{"compound": "SiCO glass without hydrogen (carbon content 9 at.%, represented by Si₄₂C₁₀O₆₄)", "system": "one Cl2 molecule", "method": "PBE0-D3(BJ) on r2SCAN+rVV10 geometries", "remark": "not checked against measurements; the glass is a bond-switching model; for the intact gas, which may also react with the glass", "ΔE_sol (free gas → lowest-energy site, negative if exothermic, median over 5 cells) [eV]": -0.61}
{"compound": "hydroxylated α-Al2O3(0001), with 15.3 bridging OH per nm²", "system": "reaction O-H* + Ta(NMe2)5 → O-Ta(NMe2)4* + HNMe2 (first ligand exchange), 1.37 nm² cell", "method": "RPBE//r2SCAN+rVV10", "remark": "not checked against measurements", "ΔE_ads before reaction (negative if bound) [eV]": 0.56, "reaction energy from separated reactants to separated products, best site found [eV]": 0.93, "product-complex energy relative to the separated reactants (products adsorbed, not yet desorbed) [eV]": 2.86}
{"compound": "4H-SiC", "space_group": "P63mc", "system": "interstitial Si, 4H polytype, charge -1, spin 1/2, about C1 symmetry, nucleus: Si with 2 C at 1.84 to 1.87 Å and 4 Si at 2.04 to 2.55 Å, part of the defect, 2.04 Å from the atom with the most spin", "method": "DD-PBE0 on HSE06 geometries", "remark": "this charge is never the stable one", "site spin magnetisation (Voronoi-cell integration) [electrons]": 0.027}
{"compound": "Ru_1 on bare monoclinic ZrO₂(1̄11)", "system": "non-reacted adsorption configuration", "method": "r2SCAN+rVV10", "remark": "this method missed its lab check; rests on an intact structure that is metastable against reacting with the surface", "single-atom adsorption strength relative to the gas-phase atom (higher = more strongly bound) [eV]": 2.65}
{"compound": "amorphous InGaZnO₄ cooled from the melt at 3 K/ps", "system": "O atom (bonded to 3 In and 1 Zn; 3.32 Å from the defect) at an O vacancy (charge 0; the missing O was bonded to 2 In and 1 Zn; nearest metals In at 1.8 Å, In at 1.9 Å, Zn at 2.0 Å, Ga at 3.0 Å and Zn at 3.4 Å)", "method": "r2SCAN meta-GGA", "remark": "such values missed their lab check; a learned potential made the glass", "¹⁷O QCC (C_Q) [MHz]": -2.67, "quadrupole asymmetry parameter η": 0.32}
{"compound": "RuAl(110) (clean surface)", "system": "F atom (bonded to C; one of 2 alike) of intact adsorbed CF2, surface concentration Γ = 1.00 nm⁻²", "method": "PBEsol ΔSCF on r2SCAN+rVV10 geometries", "remark": "not checked against measurements; at best metastable, as a reacted form is lower", "F 1s binding energy shift relative to F bonded to C in gas-phase CF₂ (work function of the adsorbate-free surface added) [eV]": -5.39}
{"compound": "amorphous In-Ga oxide (In:Ga = 3:1)", "system": "In atom (bonded to 6 O; 2.71 Å from the defect) at an O vacancy holding one H (charge -1; as H on metal; the missing O was bonded to 1 In and 2 Ga; nearest metals Ga at 1.7 Å, Ga at 1.9 Å, In at 2.0 Å, In at 3.2 Å and Ga at 3.2 Å)", "method": "LAK on r2SCAN geometries", "remark": "such values missed their lab check, which had only other elements; a learned potential made the glass; it may ionize in a larger cell; metals trap two of the electrons, and in HSE06 such forms are almost never as stable as charge +1", "¹¹⁵In quadrupole coupling C_Q (eQV_zz/h) [MHz]": -199}
{"compound": "LiCa2Ge3", "space_group": "Pnnm", "system": "r2SCAN structure, axes c < a < b", "method": "PBEsol + Boltzmann transport with a constant mean free path", "remark": "not checked against measurements", "transverse orbital magnetoresistance Δρ/ρ at Bλ = 100 T nm (averaged over three axes) [%]": 1.1, "transverse orbital magnetoresistance Δρ/ρ at Bλ = 1000 T nm (averaged over three axes) [%]": 57, "orbital LMR at B × MFP = 100 T nm (mean of three axes) [%]": 0.54, "orbital LMR at B × MFP = 1000 T nm (mean of three axes) [%]": 18}
{"compound": "α-cristobalite SiO2(101) with 4.9 single silanols per nm²", "system": "etch step (*O)3GeF + HCl(g) → (*O)2GeClF + *OH (HCl breaking the Ge-O back bond; Ge in place of the reacting Si atom), 1.63 nm² cell", "method": "r2SCAN+rVV10", "remark": "so low a frequency is only rough", "lower-bound value of the transition structure's imaginary frequency [cm⁻¹]": 143}
{"compound": "Zn solute at the Σ13 (431)/[1̄11] symmetrical tilt grain boundary of bcc Mo", "system": "Mo substitutional site, 3.5 Å off the boundary plane, 1 solute/1.01 nm²", "method": "r2SCAN meta-GGA", "remark": "this method missed its lab check", "segregation energy relative to a substitutional site in bulk Mo (negative = favorable segregation) [eV]": 0.18}
{"compound": "pristine Ru(0001)", "system": "C atom (bonded to O, and to Ru of the surface) of intact adsorbed CO, surface concentration Γ = 0.99 nm⁻²", "method": "RPBE ΔSCF on r2SCAN+rVV10 geometries", "C 1s core-level binding energy (CLBE, Fermi-level reference, aligned to one measured peak) [eV]": 285.44}
{"compound": "lithium–iridium neutral-atom pair in isolation", "system": "pair energy minus the sum of the isolated-atom energies, lowest state found", "method": "scalar-relativistic LDA", "remark": "not checked against measurements", "interatomic potential at 0.125 Å [eV]": 9560.5, "interatomic potential at 0.15 Å [eV]": 6793.4, "interatomic potential at 0.2 Å [eV]": 3746.5, "interatomic potential at 0.25 Å [eV]": 2280.5, "interatomic potential at 0.3 Å [eV]": 1492.2, "interatomic potential at 0.35 Å [eV]": 1019.1}
{"compound": "t-phase Hf₀.₅Zr₀.₅O₂ (P42/nmc) with 6.25% La (cation-site basis) and 1.56% compensating O vacancies (O-site basis)", "system": "fully relaxed Hf₁₅Zr₁₅La₂O₆₃ supercell, one special quasi-random structure", "method": "r2SCAN meta-GGA", "remark": "not checked against measurements; the tetragonal cell is distorted, and is tetragonal only on average", "smallest pseudocubic lattice constant [Å]": 5.120, "intermediate axis length of the pseudocubic unit cell [Å]": 5.129, "longest pseudocubic lattice parameter [Å]": 5.230}
{"compound": "Sc-doped m-ZrO₂ (P21/c), 6.25 cat% Sc, with 1.56% compensating O vacancies", "system": "epitaxially strained to the (111) plane of the polar phase at 0% biaxial strain, in its own lowest-energy orientation, single Zr₃₀Sc₂O₆₃ SQS", "method": "r2SCAN+rVV10", "remark": "the monoclinic phase is strongly distorted", "average dynamical charge of Sc, Born (transverse) [e]": 3.94, "average dynamical charge of Zr, Born (transverse) [e]": 5.32, "average dynamical charge of O, Born (transverse) [e]": -2.66}
{"compound": "β-Si3N4", "space_group": "P63/m", "system": "B on Si's site next to C on Si's site, charge +1, Cs symmetry, local vibrational mode: the highest of 4 found about its light atoms, mainly a stretch of N-C", "method": "RPBE at r2SCAN's lattice", "remark": "further local modes may be missing", "ω_harm [cm⁻¹]": 1279}
{"compound": "RhCl(CO)2 adsorbed on Rh(211)", "method": "detailed balance with unit sticking on r2SCAN+rVV10//rev-vdW-DF2", "remark": "the same calculation in rev-vdW-DF2 missed its lab check on binding energies; some starts fell apart, so it may be short-lived; the slab's lower magnetic state isn't used", "log10 k_des(200 °C) in s⁻¹": -34.4, "log10 k_des(300 °C) in s⁻¹": -25.4, "log10 k_des(400 °C) in s⁻¹": -19.1}
{"compound": "BN", "space_group": "F-43m", "system": "O on N's site, charge 0, spin 1/2, about Td symmetry, nucleus: O with 4 B at 1.65 Å, part of the defect, 1.65 Å from the atom with the most spin", "method": "HSE06 hybrid DFT", "remark": "this charge is never the stable one; may not be the lowest state of this charge; not fully relaxed; the cell is far too small for this state", "¹⁷O HFC principal value A_ii (lowest in magnitude) [MHz]": -189, "¹⁷O A-tensor eigenvalue of intermediate magnitude [MHz]": -189, "¹⁷O HFC principal value A_ii (greatest in magnitude) [MHz]": -189, "core-polarisation term of the isotropic ¹⁷O HFCC [MHz]": -5.01}
{"compound": "monoclinic HfO₂", "space_group": "P2₁/c", "system": "As_Hf, total spin moment of 1 μB in the 0 charge state and 0 μB in the -1 charge state", "method": "HISS", "remark": "one charge is never the lowest (negative U)", "mass-weighted lattice relaxation ΔQ between the 0 and -1 charge states [amu^½ Å]": 2.43, "largest atom displacement on changing charge state, 0/-1 [Å]": 0.29}
{"compound": "wurtzite GaN", "system": "(Cd_Ga + V_N) complex, total spin moment of 1 μB in the +1 charge state and 0 μB in the 0 charge state", "method": "HISS", "remark": "one charge is never the lowest (negative U); such values missed their lab check", "photoluminescence linewidth at 0 K for recombination of a conduction-band electron with the defect in charge state +1 [eV]": 0.41}
{"compound": "the gas-phase dissociative ionization e⁻ + SnH3Me → SnH2Me⁺ + H + 2 e⁻", "method": "B2GP-PLYP-D3(BJ)//ωB97X-D3(BJ)", "remark": "not checked against measurements", "thermodynamic energy threshold E_thr at 0 K [eV]": 10.22}
{"compound": "electron-impact ion-pair formation from gas-phase AlI₃ giving AlI₂⁺ and I⁻", "method": "PBE0-D3(BJ)//ωB97X-D3(BJ)", "remark": "not checked against measurements", "thermodynamic energy threshold E_thr at 0 K [eV]": 7.59}
{"compound": "P-doped wurtzite AlN (2.08% anion substitution)", "system": "variable-cell relaxation to zero stress, Al₄₈PN₄₇ supercell", "method": "DFT-LDA", "κ_⊥ (static, perpendicular to c, fixed strain)": 8.25, "κ_33 (static, fixed strain)": 9.85}
{"compound": "gas-phase reaction CH2CHOH → C2H2 + H2O", "method": "CCSD(T)//PBE0-D3(BJ)", "remark": "the same calculation in ωB97M-V missed its lab check on main-group barriers", "ΔH‡ at 298 K for one step [kJ mol⁻¹]": 328.9}
{"compound": "the gas-phase ligand exchange Rh(Me-amd)(CO)2 + AlH3 → RhH(CO)2 + AlH2(Me-amd)", "system": "Me-amd: N,N'-dimethylacetamidinate", "method": "ωB97M-V//ωB97X-D3(BJ)", "remark": "not checked against measurements", "enthalpy change of the reaction at 298 K [kJ mol⁻¹]": -69.7, "Gibbs free energy change for the reaction at 100 °C and 1 bar [kJ mol⁻¹]": -84.6, "Gibbs free energy change for the reaction at 200 °C and 1 bar [kJ mol⁻¹]": -89.1, "Gibbs free energy change for the reaction at 300 °C and 1 bar [kJ mol⁻¹]": -93.8, "Gibbs free energy change for the reaction at 400 °C and 1 bar [kJ mol⁻¹]": -98.4}